Simulation summary

At the r2SCAN level, RhPtZnIn (F-43m) shows a DOS at E_F with SOC of 0.58 per eV per atom.
According to r2SCAN, La3Ag2Au (P4/mmm) has a DOS at E_F with SOC of 0.76 per eV per atom.
At the r2SCAN+rVV10 level, monoclinic AuY6Te5 (#12) shows a DOS at E_F with SOC of 0.28 per eV per atom.
According to r2SCAN, hexagonal Ga2FeTa3Hf3 (#189) has a DOS at E_F with SOC of 0.65 per eV per atom.